Compound  Space group  Case  Theory  Remark  Calculated direct gap E_g,dir [eV]
tetragonal BiGaPd2Ti2 (1 1 0) surface  No. 122  4.3 Å film  DFT-HSE06  -  0.322
orthorhombic ordered InP0.25As0.75  No. 31  -  DFT-HSE06  -  0.531
hexagonal Ga2CuInO4 (11-20) surface  No. 187  6.0 Å film  DFT-HSE06  doubtful: the cells may differ in a second way, such as a distortion that only some of them made, so their differences needn't come from the stated change  0.529
monoclinic CdMg2Se3 (0 1 0) surface  No. 9  12.7 Å film  TASK  -  3.793
BaSrZnP2  Cmc21  (100) surface, 4.2 Å film  sX-LDA  -  1.190
rhombohedral InZnAsSe (11-20) surface  No. 160  4.2 Å film  HISS  -  2.947
Fr2Te3  Cmc21  -  HSE12  -  1.595
orthorhombic barium zincate (BaZnO2)  No. 62  -  DFT-HSE06  -  3.917
CdZn3Te4  R3m  (11-20) surface, 4.4 Å film  DFT-HSE06  -  3.068
BaSr2O3  Immm  -  HISS  -  4.610
monoclinic Zn3CdS3Te (0 1 0) surface  No. 8  9.9 Å film  DFT-PBEsol  -  1.709
trigonal ordered HfS1.5Se0.5  No. 164  -  DFT (LDA)  -  0.688
monoclinic TiK2Br4I2 (0 0 1) surface  No. 12  6.2 Å film  DFT-HSE06  -  2.376
orthorhombic indium tantalate (InTaO4)  No. 65  (1 0 0) slab, 10.1 Å film  DFT-HSE06  -  1.234
cubic IrAgCs2Cl6 (1 1 0) surface  No. 225  7.1 Å film  sX-LDA  -  2.264
monoclinic TaLi2O3  No. 12  -  TASK  -  1.499